DFT results

Compound & Symmetry & Case & Method & Remark & Result \\
\hline
ordered Si0.75Ge0.25O2 & C2 & - & rigid-ion Morse (force field) & - & cell volume per atom 14.5 Å³/atom \\
niobium titanium oxide (NbTi3O8) & Pmm2 & -1.2% biaxial strain in the (010) plane & DFT (PBE) & - & cell volume per atom 17.6 Å³/atom \\
Ge3Si11 & R3m & +0.5% uniaxial strain along [0001] & GFN1-xTB (tight binding) & - & harmonic average of the effective mass of holes over crystal directions 0.235 m_0; total energy per atom referenced to zero strain 0.233 meV atom⁻¹; uniaxial tensile stress (negative in compression) 0.666 GPa \\
Ag2HOI & Pnma & - & SevenNet-l3i5 (machine-learned potential) & - & cell volume per atom 24.1 Å³/atom \\
La2CrO4 & I4/mmm & - & DFT (PBE) & - & cell volume per atom 13.5 Å³/atom \\
BiAsSe2Te & - & sheet & revPBE & - & ionization energy 5.22 eV \\
hafnium vanadium oxide (HfV2O6) & P-3m1 & - & DFT (PBEsol) & - & electronic DOS in a window of about ±0.2 eV centered on the Fermi energy 0.557 states/eV per atom; spin polarization near the Fermi level 100 %; maximum spin magnetic moment on a single atom 1.319 μ_B \\
Al4B4N7As & Pm & - & r2SCAN+rVV10 & - & heat of formation -0.87 eV/atom \\
Hf2N2Te & P-3m1 & - & r2SCAN meta-GGA & - & C33 251.8 GPa; C44 84.11 GPa; ν_VRH 0.281; isotropic aggregate VP 4.960 km s⁻¹; polycrystalline transverse sound velocity 2.739 km s⁻¹; Debye temperature from elastic constants 358.8 K \\
Ti4TeS3 & P-6m2 & - & SevenNet-0 (machine-learned potential) & - & cell volume per atom 16.3 Å³/atom \\
Pt-Ni compound PtNi2 & I4/mmm & - & DFT (PBEsol) & - & ħω_p,c 6.447 eV; orientationally averaged ρλ figure of merit 4.776 10⁻¹⁶ Ω m²; in-plane ρλ product 4.528 10⁻¹⁶ Ω m²; c-axis resistivity–mean free path product 5.363 10⁻¹⁶ Ω m² \\
ruthenium iridium niobium oxide (RuIr2NbO8) & Imm2 & +3% shear strain between [100] and [010] & DFT (PBEsol) & - & average nearest-neighbor distance 1.971 Å; minimum first-shell coordination distance d_min of O 1.940 Å; maximum first-shell O–neighbour separation r_max 2.059 Å \\
Rb2CsScF6 & I4/m & - & LAK & doubtful & harmonic average of the effective mass of holes over crystal directions 3.520 m_0 \\
PdTa2S4Se2 & - & atomically thin sheet, +2% biaxial strain in its plane & DFT (PBE) & - & average nearest-neighbor distance 2.467 Å; thickness d from the bottommost to the topmost atom 3.575 Å; minimum first-shell coordination distance d_min of Ta 2.501 Å; maximum first-shell Ta–neighbour separation r_max 2.781 Å \\
LaYAl2O6 & I-42m & +0.8% uniaxial strain along [100] & DFT (PBE) & - & computed VBM–CBM gap 3.70 eV \\
RhSbO4 & I41md & - & r2SCAN meta-GGA & doubtful & computed min. direct gap 0.780 eV \\
BiMn2VO7 & Cm & +2% biaxial strain in the (001) plane & DFT (PBE) & - & electron band mass 0.77 m_0 \\
Mn-Co-Ni compound MnCo4Ni3 & P-4m2 & +2% uniaxial strain along [001] & DFT (PBEsol) & - & strain averaged over the two transverse directions -0.709 % \\
Ti-Ta-Al compound TiTaAl2 & Amm2 & - & PET-MAD-S 1.6 (machine-learned potential) & - & cell volume per atom 16.3 Å³/atom \\
scandium indium oxide (ScInO3) & R3c & +1% biaxial strain in the (0001) plane & DFT (PBEsol) & - & cell volume per atom 12.3 Å³/atom \\
hafnium niobium nitride (Hf4NbN5) & I4/mmm & +2.4% biaxial strain in the (100) plane, other dimensions held & revPBE & - & computed VBM–CBM gap 0.00 eV \\
trigonal Li2ZrF6 & - & - & HSE06@PBE & - & computed VBM–CBM gap 9.52 eV \\
Pb6SnSe7 & R-3 & - & DFT (PBE) & doubtful: it includes the strain energy of another functional's geometry & heat of formation -0.53 eV/atom \\
ZrSiC2 & R3m & +1.5% uniaxial strain along [0001] & r2SCAN meta-GGA & - & static dielectric constant 18.6 \\
GaAlNP & R3m & - & DFT (PBE) & - & lowest zone-center optical phonon frequency (negative if imaginary) 117.5 cm-1 \\
SrZnNF & P4/nmm & - & DFT (PBEsol) & - & cell volume per atom 13.9 Å³/atom \\
ordered Sn1.5GeSi0.5N4 & Pm & -1.5% uniaxial strain along [100] & DFT (PBE) & - & maximum first-shell N–neighbour separation r_max 2.058 Å; strain averaged over the two transverse directions 0.439 % \\
Pb3SSe2 & P-3m1 & - & DFT (PBE) & - & C33 73.65 GPa; C44 42.00 GPa; ν_VRH 0.256; isotropic aggregate VP 3.372 km s⁻¹; polycrystalline transverse sound velocity 1.930 km s⁻¹; Debye temperature from elastic constants 207.4 K \\
copper zinc gallium selenide (CuZn2GaSe4) & R3m & - & r2SCAN meta-GGA & - & electronic DOS in a window of about ±0.2 eV centered on the Fermi energy 0.221 states/eV per atom \\
CrAsP4 & Pna21 & - & DFT (PBE) & - & a-axis lattice constant 9.980 Å; unit-cell edge length b 5.692 Å; lattice parameter c 6.874 Å \\
gallium selenide (GaSe) & - & atomically thin sheet & revTPSS & - & ionization energy 5.93 eV \\
InVN2Cl2 & Cm & - & PET-MAD-S 1.6+D3(BJ) (machine-learned potential) & - & lowest zone-center optical phonon frequency (negative if imaginary) 82.46 cm-1 \\